First-principles data

[GGA-PBEsol] ZnAl₂SnO₆ in R3, Vac_O⁰ center (site 1 of 2), 40-atom cell, from the pure elements: energy of formation = 5.33 eV